First-principles data

Calculations on GeSi4C5 (R3m) with GFN1-xTB (tight binding) yield a c13 of 82.03 GPa, a c33 of 432.0 GPa and a c44 of 110.0 GPa. With PBEsol, we obtain for Pb2CuIn (P4/mmm) (on the lattice of Pt2CuIn) a c13 of 354.3 GPa, a c33 of 394.5 GPa, a c44 of 104.2 GPa, a direction-averaged Drude plasma frequency of 11.22 eV, a basal-plane Drude plasma energy ħω_p of 11.32 eV and a free-carrier plasma energy in the c direction of 11.04 eV. Calculations on Al4Sb2AsP (P-42m) with PBE yield a c13 of 43.60 GPa, a c33 of 92.59 GPa, a c44 of 43.63 GPa, a Poisson's ratio (Voigt–Reuss–Hill average) of 0.257, a Vickers hardness (empirical model) of 5.252 GPa and a speed of sound (longitudinal, polycrystalline) of 5.393 km/s. With PBEsol, we obtain for theta-Ga2Cu a c13 of 73.12 GPa, a c33 of 119.0 GPa, a c44 of 36.15 GPa, a Poisson's ratio (Voigt–Reuss–Hill average) of 0.332, a speed of sound (longitudinal, polycrystalline) of 4.218 km/s and a transverse elastic wave velocity in the polycrystal of 2.114 km/s. With PBEsol, we obtain for Mg5ZnSe6 (P4/mmm) a c13 of 37.04 GPa, a c33 of 128.8 GPa and a c44 of 43.11 GPa. Calculations on Al4P3As (I-42m) with r2SCAN yield a c13 of 64.53 GPa, a c33 of 132.9 GPa, a c44 of 65.32 GPa, a Poisson's ratio (Voigt–Reuss–Hill average) of 0.258, a Vickers hardness (empirical model) of 7.609 GPa and a speed of sound (longitudinal, polycrystalline) of 7.537 km/s. With LDA, we obtain for wurtzite GaP (P63mc) a c13 of 43.23 GPa, a c33 of 196.5 GPa, a c44 of 42.29 GPa, a Poisson's ratio (Voigt–Reuss–Hill average) of 0.262, a Vickers hardness (empirical model) of 7.887 GPa and a speed of sound (longitudinal, polycrystalline) of 6.230 km/s. Experimentally, GaP (F-43m) has a Poisson's ratio of 0.31 (single crystal), a Knoop hardness of 945 kgf/mm², or 9.27 GPa (300 K) and a longitudinal speed of sound of 6.32 km/s (298 K). Calculations on Al2AsSb (P3m1) with WC yield a c13 of 30.28 GPa, a c33 of 125.5 GPa and a c44 of 25.76 GPa. Calculations on Mg3ZnSe4 (P4/mmm) with optB88-vdW yield a c13 of 34.58 GPa, a c33 of 126.8 GPa, a c44 of 42.21 GPa, a Poisson's ratio (Voigt–Reuss–Hill average) of 0.223, a speed of sound (longitudinal, polycrystalline) of 5.064 km/s and a transverse elastic wave velocity in the polycrystal of 3.025 km/s. With PBEsol, we obtain for Hf2Li (I4/mmm) a c13 of 41.04 GPa, a c33 of 35.97 GPa, a c44 of 44.01 GPa, a Poisson's ratio (Voigt–Reuss–Hill average) of 0.235, a speed of sound (longitudinal, polycrystalline) of 2.979 km/s and a transverse elastic wave velocity in the polycrystal of 1.752 km/s. Calculations on 1T-TiSSe with rev-vdW-DF2 yield a c13 of 12.44 GPa, a c33 of 44.41 GPa, a c44 of 15.35 GPa and a Poisson's ratio (Voigt–Reuss–Hill average) of 0.214. Calculations on InNaSe (P4/mmm) with LDA yield a c13 of -3.00 GPa, a c33 of 119.0 GPa, a c44 of 4.36 GPa, a Poisson's ratio (Voigt–Reuss–Hill average) of 0.276, a speed of sound (longitudinal, polycrystalline) of 3.139 km/s and a transverse elastic wave velocity in the polycrystal of 1.746 km/s. Calculations on SnSi2C3 (P3m1) with PW91 yield a c13 of 53.71 GPa, a c33 of 413.1 GPa and a c44 of 113.8 GPa. With PBE, we obtain for Al4P2AsSb (R3m) a c13 of 34.02 GPa, a c33 of 138.5 GPa, a c44 of 34.03 GPa, a Poisson's ratio (Voigt–Reuss–Hill average) of 0.257, a Vickers hardness (empirical model) of 5.914 GPa and a speed of sound (longitudinal, polycrystalline) of 6.101 km/s. With PBEsol, we obtain for MgAl (P4/mmm) a c13 of 39.31 GPa, a c33 of 100.5 GPa, a c44 of 32.86 GPa, a Poisson's ratio (Voigt–Reuss–Hill average) of 0.259, a speed of sound (longitudinal, polycrystalline) of 6.728 km/s and a transverse elastic wave velocity in the polycrystal of 3.838 km/s. Calculations on AlInGa2O6 (P-3m1) with PBEsol yield a c13 of 125.4 GPa, a c33 of 309.4 GPa, a c44 of 98.76 GPa, a Poisson's ratio (Voigt–Reuss–Hill average) of 0.329, a speed of sound (longitudinal, polycrystalline) of 7.148 km/s and a transverse elastic wave velocity in the polycrystal of 3.612 km/s. Calculations on ScCu2AlO4 (P-3m1) with PBE+U+D3(BJ)-ATM yield a c13 of 89.28 GPa, a c33 of 440.7 GPa, a c44 of 20.12 GPa, a Poisson's ratio (Voigt–Reuss–Hill average) of 0.345, a speed of sound (longitudinal, polycrystalline) of 6.762 km/s and a transverse elastic wave velocity in the polycrystal of 3.288 km/s. With PBEsol, we obtain for TiSiC2 (R3m) a c13 of 101.5 GPa, a c33 of 372.1 GPa, a c44 of 24.02 GPa and a Poisson's ratio (Voigt–Reuss–Hill average) of 0.347. Calculations on Ti2NBr (P-6m2) with PBEsol yield a c13 of 60.19 GPa, a c33 of 297.2 GPa and a c44 of 78.90 GPa. Calculations on Ga4TeSe2S (P3m1) with PBE+D3(BJ) yield a c13 of 10.81 GPa, a c33 of 40.27 GPa, a c44 of 9.87 GPa and a Poisson's ratio (Voigt–Reuss–Hill average) of 0.246. Calculations on YAlN2 (R-3m) with LDA yield a c13 of 100.6 GPa, a c33 of 439.2 GPa, a c44 of 111.9 GPa, a Poisson's ratio (Voigt–Reuss–Hill average) of 0.283, a speed of sound (longitudinal, polycrystalline) of 7.944 km/s and a transverse elastic wave velocity in the polycrystal of 4.372 km/s. With PBE, we obtain for Be3HgS2Te2 (R3m) a c13 of 32.94 GPa, a c33 of 132.2 GPa and a c44 of 28.93 GPa. With LDA, we obtain for CdZn3SSe3 (R3m) a c13 of 46.97 GPa, a c33 of 120.7 GPa, a c44 of 22.98 GPa, a Poisson's ratio (Voigt–Reuss–Hill average) of 0.333, a speed of sound (longitudinal, polycrystalline) of 4.429 km/s and a transverse elastic wave velocity in the polycrystal of 2.216 km/s. With WC, we obtain for chalcopyrite MgSiAs2 (I-42d) a c13 of 52.43 GPa, a c33 of 67.29 GPa, a c44 of 40.28 GPa, a Poisson's ratio (Voigt–Reuss–Hill average) of 0.312, a speed of sound (longitudinal, polycrystalline) of 5.237 km/s and a transverse elastic wave velocity in the polycrystal of 2.739 km/s.